Q: What does WC give for CaPdP [P63/mmc] (-2% (10-10) biaxial strain)?
A: The density of states N(E) averaged over approximately EF ± 0.2 eV is 0.636 states/eV per atom.

Task: estimate the MACE-MPA-0 (machine-learned potential) result for TaNb6 [I4/mmm].
Answer: mean atomic volume 18.3 Å³ per atom

Task: estimate the rev-vdW-DF2 result for S [C2/c].
Answer: me* 0.67 mₑ

Task: estimate the DFT (PBEsol) result for Cs3Rb2CuBiSb [R3m].
Answer: me* 0.17 mₑ

Task: estimate the r²SCAN+SOC result for InGa6Sb7 [R3] (remark: doubtful: the gap is so narrow that the bands may be crossed or inverted).
Answer: calculated bandgap 0.10 eV

Task: estimate the r2SCAN meta-GGA result for YNbGe [I4/mmm].
Answer: E_f -0.72 eV per atom

Q: What does r2SCAN meta-GGA give for ZrNb3Pt8 [Immm]?
A: The density of states N(E) averaged over approximately EF ± 0.4 eV is 0.373 states/eV per atom.

Task: estimate the rVV10 result for C22Cl14 [C2/m].
Answer: me* 1.20 mₑ

Q: What does DFT (PBEsol) give for K2Ga2IBr5 [P1]?
A: The E_f is -1.19 eV per atom.

Q: What does DFT (PBEsol) give for Cu4ZnGa3 [R-3m] (at the lattice parameters of Co4ZnGa3)?
A: The density of states N(E) averaged over approximately EF ± 0.2 eV is 0.218 states/eV per atom.

Task: estimate the r2SCAN meta-GGA result for YAuZn2Ge [I4mm] (remark: without LO-TO splitting).
Answer: top zone-centre optical mode 225 cm^-1

Task: estimate the PET-OMAD-S (machine-learned potential) result for Ag2Si3 [P63/mmc].
Answer: E_f 0.34 eV per atom